Computed values

Within r2SCAN-D4/SMD//B3LYP-D4, the aqueous oxidation of the Si-Si bond of SiF3-SiF3 (a cluster model of silicon) by H2O2 (3 further explicit waters, etchant at 1 mol/L, multistep oxidation) (remark: this method missed its lab check; the change with temperature is unreliable) is found to have a log₁₀(k$_{TST}$/s⁻¹) per bond (80 °C, [etchant] = 1 M) of 9.7.

layered hexagonal Al$_{0.75}$Sc$_{0.25}$N, held flat, with Si substituted on 6.25% of cation sites and 2.08% of cation sites left vacant for charge compensation (on a wurtzite-phase (0001) template at -1% epitaxial strain, single quasirandom Al$_{32}$Sc$_{12}$Si$_{3}$N$_{48}$ supercell) was studied in DFT-PBEsol (remark: the same calculation in HSE06 missed its lab check), where its computed band gap E$_{g}$ (counting any defect levels) equals 1.81 eV.

Within transition-state theory on HSE06-D3(BJ)//r2SCAN+rVV10 with a ωB97M-V cluster correction, the reaction Si-H* + InCp → Si-In* + CpH (ligand exchange on a hydrogen-ended surface) on 2×1-reconstructed Si(100) surface with each dimer atom capped by a single hydrogen atom (1.18 nm² surface cell) (remark: not checked against measurements) is found to have a log10 of the first-order rate constant in s⁻¹ for barrier crossing from the adsorbed state at 300 °C of 0.0 and a log10 of the first-order rate constant in s⁻¹ for barrier crossing from the adsorbed state at 400 °C of 1.9.

An Al atom (in CH3Al; bonded to C, and to 3 N of the surface) of reacted AlMe3 (split into CH3Al (on N) and 2 × CH3 (on Si)) on pristine (10$\bar{1}$0) facet of β-phase Si$_{3}$N$_{4}$ (at a coverage of 0.76/nm²) was studied in PBEsol ΔSCF on r2SCAN+rVV10 geometries (remark: its lab check passed, but had no case like this; its calibration, in a metal, may not carry over; other products may be lower), where its binding energy E$_{b}$ of the aluminum 2p3/2 level with respect to the vacuum level of the surface without adsorbates (calibrated to one measured line) equals 79.49 eV.

Within TASK on r2SCAN geometries, Si-doped GaAlAs$_{2}$ (P-4m2, 6.25% of Al sites substituted, 6.8×10²⁰ cm⁻³) (ordered alloy, periodic dopants in charge state q = 0, undoped lattice parameters from r2SCAN, w/o SOC) (remark: the same calculation in HSE06 missed its lab check) is found to have a computed doping-induced band gap change between the host-like band edges of -0.034 eV.

Within hybrid DFT (HSE06), a defect pair of a substitutional boron impurity at the magnesium site and a substitutional aluminum impurity at the magnesium site in magnesium oxide (charge +1, spin 1/2, about Cs symmetry, nucleus: O with 1 Al at 1.91 Å and 4 Mg at 1.99 to 2.17 Å, 2.76 Å from the atom with the most spin, mean of 2 alike) is found to have an isotropic hyperfine parameter a for ¹⁷O of -42.2 MHz, an A$_{dip}$(¹⁷O) (A∥ = A$_{iso}$ + 2A_dip) of -4.38 MHz, a net spin within the atom's Voronoi cell of 0.041 electrons, a local s-channel spin population (PAW-sphere projection) of 0.005 electrons and a spin-up minus spin-down p occupation in the atom's PAW sphere of 0.019 electrons.

Within harmonic transition-state theory on RPBE//rev-vdW-DF2, the reaction AlH(CH$_{3}$)$_{2}$* → AlH(CH$_{3}$)* + CH$_{3}$* on Al-terminated RuAl(100) precovered with 11.2 CO per nm² (1.07 nm² surface supercell) (remark: an adsorbed state may be short-lived; the layer rearranges into a higher form than its reference, and a lower one may exist; the barrier may be too low, as DFT didn't follow the whole path; the reactant is unbound in this method, so this means little) is found to have a log10 of the forward rate coefficient in s⁻¹ at 200 °C of -23.5, a log10 of the forward rate coefficient in s⁻¹ at 300 °C of -17.5 and a log10 of the forward rate coefficient in s⁻¹ at 400 °C of -13.3.

Within DFT (r2SCAN), an O atom (bonded to 3 In and 1 Ga; to 2 In and 1 Ga without the defect; 3.89 Å from the defect) at an O vacancy (charge +2; the missing O was bonded to 3 In and 1 Zn; nearest metals In at 2.3 Å, In at 2.3 Å, Zn at 2.5 Å, In at 2.5 Å and Ga at 3.4 Å) in amorphous indium gallium zinc oxide with an atomic ratio of In:Ga:Zn = 3:2:1 (remark: such values missed their lab check; a learned potential made the glass; includes a lasting rearrangement of the glass) is found to have a ¹⁷O quadrupolar coupling constant C_Q of 2.99 MHz and a η (EFG) of 0.30.

Within HSE06 on r2SCAN+rVV10 geometries, wz-ZnO:Li,Sc with 4.17% Li and 4.17% Sc as percentages of all cation sites (unstressed, one Zn$_{44}$Li$_{2}$Sc$_{2}$O$_{48}$ SQS, +P to −P along the lowest unconstrained path located, 48 f.u. switched) is found to have a computed band gap E$_{g}$ (at the transition state) of 2.67 eV.

Within a mean-field microkinetic model on optB88-vdW//rev-vdW-DF2 (worse than guessing on published processes), thermal ALD of TiSi on Si-terminated TiSi(210) (axes b < c < a) from Ti(CH3)2Cp2, then SiHCl3, then H2 (doses: 10 Pa for 2 s then 100 Pa for 10 s then 100 Pa for 10 s, with 5 s purges) (remark: this model missed its lab check; growth from the precursor alone may be false; the model has no sink for the precursor's carbon, so any that stays limits growth; some by-products' volatility is assumed; no growth of TiSi, with solid TiC favoured; that may be false, as this functional puts deposition too far uphill; not yet steady) is found to have a net Si loading per cycle at T = 100 °C of -0.0092 atoms/nm² and a net Ti loading per cycle at T = 100 °C of 0.00 atoms/nm².

B absorbed interstitially just under the Si-terminated NbSi$_{2}$(10$\bar{1}$2) surface (B coverage of 1.0 atoms/nm², most favorable site 2.15 to 4.3 Å beneath the surface) was studied in rev-vdW-DF2, where its largest atomic displacement in the host lattice equals 0.48 angstrom and its deformation energy E$_{def}$ of the host lattice equals 1.19 eV.

Within RPBE//rev-vdW-DF2, the reaction CoCp(CO)2* → CoCp(CO)* + CO* on Si-terminated CoSi2(111) precovered with 8.1 Cl per nm² (1.49 nm² surface supercell) (remark: the surface itself rearranges; the reactant is unbound in this method, so this means little) is found to have an E$_{TS}$ − E$_{IS}$, with the adsorbed reactant as initial state of 1.76 eV.

The reaction Hf* + 4 F* + 2 Si(CH3)3(OCH3)(g) → HfF2(OCH3)2(g) + 2 SiF(CH3)3(g) at the added Hf atom (originally bonded to 6 F) on HfF$_{4}$ (100) with one HfF$_{4}$ unit added (surface unit cell of 1.52 nm²) was studied in RPBE//r2SCAN+rVV10 (remark: r2SCAN+rVV10 missed its lab check on which materials etch), where its overall reaction energy, normalized per atom removed equals -0.44 eV.

A substitutional calcium impurity at the iridium site in iridium monosilicide (Pnma, #62) (chemical-potential range limited by precipitation of the pure elements or by vacancies forming spontaneously, without other compounds as competing phases) was studied in RPBE on r2SCAN geometries (remark: not checked against measurements), where its dissolution energy of Ca from bulk Ca (Ir-rich) equals 1.89 eV and its dissolution energy of Ca from bulk Ca (Si-rich) equals 0.56 eV.

The band of the O-H stretch of hydrogen-bonded OH bonded to two Hf (the lower in wavenumber of 2 such; one mode per cell) at the reacting site after the step O-H* + MoO2Cl2 → O-MoO2Cl* + HCl on OH-terminated monoclinic HfO$_{2}$(001) (7.6 bridging OH nm⁻²) (1.1 nm² supercell) was studied in r2SCAN+rVV10 (remark: such values missed their lab check in r2SCAN+rVV10; the product may have lower forms), where its ω$_{harm}$ equals 3025 1/cm and its harmonic frequency with H replaced by D equals 2206 1/cm.

the reactant complex of the gas-phase abstraction TaH3Cp2 + NH2 → TaH2Cp2 + NH3 (spin multiplicity 2) was studied in ωB97X-D3(BJ), where its entropy relative to the separated reactants at 298 K and 1 bar equals -114.0 J/(mol K), its sum of Hirshfeld charges on the atoms of the first reactant equals 0.01 e and its sum of atomic spin populations over the first reactant equals 0.02.

Within DFT (r2SCAN), diffusion of the Si vacancy along the coincidence interface of C54 TiSi2(001) with N-terminated TiN(111) (7:19 surface cell match, 4.2° rotation, TiN strained by -3.1% and -3.6%, a < b < c setting) (remark: this method missed its lab check; an idealized interface) is found to have a defect formation energy at the boundary minus that of the same defect in bulk TiSi$_{2}$ of -3.00 eV.

Within PBEsol on HSE06 geometries, a defect pair of an interstitial lithium atom and a substitutional calcium impurity at the gallium site in gallium nitride (charge +1, spin 1/2, about Cs symmetry, nucleus: Ga with 4 N at 1.93 to 1.95 Å, 4.6 Å from the atom with the most spin, mean of 2 alike) is found to have a ⁶⁹Ga nuclear quadrupole coupling eQV_zz/h of -4.38 MHz and a net spin within the atom's Voronoi cell of 0.004 electrons.

Within ωB97M-V//ωB97X-D3(BJ), the gas-phase dissociative electron attachment e⁻ + SbCl2(NHtBu) → SbCl(NHtBu) + Cl⁻ (remark: not checked against measurements) is found to have a thermochemical threshold at 0 K of -0.09 eV.

Within transition-state theory with Eckart tunneling on PBE0-D3(BJ)//ωB97X-D3(BJ), the ligand-exchange pathway from InF$_{3}$ + SiH(CH$_{3}$)$_{3}$ to InHF$_{2}$ + SiF(CH$_{3}$)$_{3}$ in the gas phase (remark: not checked against measurements; overstated, as the saddle lies below the reactants) is found to have a log₁₀ of the rate coefficient in cm³ molecule⁻¹ s⁻¹ at 100 °C in the high-pressure limit of -10.7, a log₁₀ of the rate coefficient in cm³ molecule⁻¹ s⁻¹ at 200 °C in the high-pressure limit of -11.5, a log₁₀ of the rate coefficient in cm³ molecule⁻¹ s⁻¹ at 300 °C in the high-pressure limit of -12.0 and a log₁₀ of the rate coefficient in cm³ molecule⁻¹ s⁻¹ at 400 °C in the high-pressure limit of -12.3.

Within DFT (r2SCAN), an O atom (bonded to 3 In; 2.67 Å from the defect) at interstitial H (charge -1; as H on metal; nearest metals In at 1.7 Å, In at 1.8 Å, In at 2.7 Å, Zn at 3.4 Å and Zn at 3.6 Å) in amorphous In-Zn mixed oxide with a molar In-to-Zn ratio of 5:1 (remark: not checked against measurements; a learned potential made the glass; usually not the lowest form at this charge; without the cell's charged background, about 0.2 eV higher per unit of positive charge; with the core hole its sign may differ) is found to have an O 1s binding energy shift without final-state effects, relative to the O average in the defect-free film of -0.62 eV and an O 1s binding energy shift in the initial-state approximation, relative to the same atom without the defect of -0.28 eV.

Within hybrid DFT (HSE06), an O vacancy complexed with 2 F near the Al$_{2}$O$_{3}$/As-terminated GaAs(001) heterointerface (1.8 Å from the upper As-terminated (001) face of GaAs, interface 1, into amorphous Al$_{2}$O$_{3}$) (remark: one site in one model; not checked against measurements) is found to have a binding energy (positive if bound) relative to 2 separate atoms of interstitial F 5.4 Å into the amorphous Al2O3 (Fermi level at the VBM of GaAs) of 3.08 eV, a binding energy (positive if bound) relative to 2 separate atoms of interstitial F 5.4 Å into the amorphous Al2O3 (Fermi level at mid-gap of GaAs) of 1.83 eV and a binding energy (positive if bound) relative to 2 separate atoms of interstitial F 5.4 Å into the amorphous Al2O3 (Fermi level at the CBM of GaAs) of 0.58 eV.

the (33$\bar{6}$5) twin boundary of TaN in its WC-type structure was studied in DFT (r2SCAN) (remark: not checked against measurements; a lower structure may exist), where its work of separation W$_{sep}$ to relaxed, clean crystal surfaces equals 3.51 J/m².

the aqueous cleavage of the Sn-O bond of Sn(OH)3-OSn(OH)2CH3 (a cluster model of a tin-oxo resist) by F⁻ (explicit solvation by 3 further H2O, 1 mol dm⁻³ etchant, mechanism in which the metal first coordinates the new ligand) was studied in ωB97M-V/C-PCM//B3LYP-D4 (remark: this method missed its lab check; the change with temperature is unreliable; the metal has fewer neighbors than in many solids, so may react far more easily than its film; the metal may hold too few waters; ωB97M-V's barriers on metals are below measured ones; forms with a further bridge, which can be much lower, were left out), where its log₁₀(k$_{TST}$/s⁻¹) per bond (80 °C, [etchant] = 1 M) equals 6.7.

The recoil ejection of Si(OH) from the surface of amorphous SiO2 with 1.4 free OH per nm² (kick along the outward normal to the group Si(OH) as a whole, which has 3 Si-O bonds to the surface and whose Si lies 1.05 Å below the highest atom, 1.45 nm² cell at 0 K, one trajectory after a recoil of 20.29 eV) was studied in r2SCAN molecular dynamics (remark: a learned potential made the glass), where its potential energy change at 5.77 fs equals 2.19 eV, its potential energy change at 11.57 fs equals 5.11 eV, its potential energy change at 18.46 fs equals 7.82 eV, its potential energy change at 27.92 fs equals 9.93 eV, its potential energy change at 39.55 fs equals 11.23 eV and its potential energy change at 57.46 fs equals 11.68 eV.

a single Ag atom adsorbed at the B step edge (triangular microfacet) of Ti(0001) was studied in transition-state theory on RPBE with PBEsol's prefactor (remark: the same calculation in r2SCAN+rVV10 missed its lab check on barriers; the prefactor is assumed, and may be tenfold off), where its exchange rate per path for step descent at 25 °C equals 4600 s⁻¹, its exchange rate per path for step descent at 100 °C equals 240000 s⁻¹, its exchange rate per path for step descent at 250 °C equals 2.1e+07 s⁻¹ and its exchange rate per path for step descent at 400 °C equals 2.5e+08 s⁻¹.

Within r2SCAN ΔSCF on r2SCAN+rVV10 geometries, a surface In atom (bonded to 3 As, and to Cl of the adsorbate; 0.3 Å below the adsorbate-free surface's top heavy atom) beside reacted Cl2 (split into Cl (on In) and Cl (on As)) on clean (110) surface of In$_{0.5}$Ga$_{0.5}$As (at a coverage of 0.69/nm²) (remark: its lab check passed, but had no case like this; the alloy is an ordered stand-in; other products may be lower) is found to have a XPS chemical shift of In 3d5/2 from the substrate component of 0.14 eV, an initial-state term of ΔE$_{B}$(In 3d5/2) relative to the substrate line of -0.15 eV and a final-state contribution to the In 3d5/2 core-level shift relative to the substrate peak of 0.29 eV.

Within PBEsol with a finer k-mesh on r2SCAN+rVV10 geometries, a short-circuited metal/insulator/metal stack of monoclinic P21/c ZrO$_{2}$(001) with N-terminated TiN(111) contacts on both sides (8 cation planes thick, clamped to the polar phase's lattice, twofold axis a along the polar phase's long axis, rock-salt TiN strained to fit the film, abrupt single-domain model) (remark: not checked against measurements; the film didn't stay uniform, so its phase and any polarization are only the starting ones; an electrode reconstructed; an electrode reconstructed in the reference capacitor) is found to have a ΔE vs. the same capacitor with a polar film of -27 meV per formula unit.

Within hybrid DFT (HSE06), Be on Al's site next to interstitial H in wurtzite AlN (P63mc) (in its lowest form at each charge) (remark: the pair may not be bound; not checked against measurements) is found to have a lowest principal elastic dipole moment at charge -2 and E$_{F}$ = E$_{v}$ (positive sign: defect expands the lattice) of -8.0 eV, a middle eigenvalue of the elastic dipole tensor, charge state -2, E$_{F}$ at the valence band maximum (positive for lattice expansion) of 6.2 eV and an elastic dipole tensor, max. principal value (q = -2, E$_{F}$ at VBM, > 0 for expansion) of 6.6 eV.

Within PBE0-D3(BJ)//ωB97X-D3(BJ), the gas-phase dissociative ionization e⁻ + Mo(C2Me2)(CO)5 → Mo(CO)5 + MeC≡CMe⁺ + 2 e⁻ (C2Me2: 2-butyne) (remark: not checked against measurements) is found to have a thermochemical threshold at 0 K of 10.21 eV.

Within optB88-vdW//rev-vdW-DF2, the N$_{2}$H$_{4}$ adsorbate on Rh(111) with an existing adlayer of 1.9 C5H4Me per nm² (1.57 nm² surface supercell) (remark: the same calculation in rev-vdW-DF2 missed its lab check on clean surfaces; the clean surface's cell may differ in width) is found to have a ΔE$_{ads}$ relative to the clean surface (positive = weaker adsorption) of 0.35 eV.

Within rev-vdW-DF2 on r2SCAN+rVV10 geometries, the reaction Si-O + NH3 → Si-NH2 + H-O of one molecule with one Si-O bond in amorphous HfSiO4 (at the bond with the lowest transition state found) (remark: barely checked against measurements; a learned potential made the glass; probably about 0.2 eV too low, to judge by coupled cluster on molecules; the search is unsure in glasses with a metal; the attacked bond doesn't fully break; includes the molecule's move from another atom, where it may react more easily) is found to have an E$_{TS}$ − E(lowest state of the molecule beside the bond) of 1.62 eV.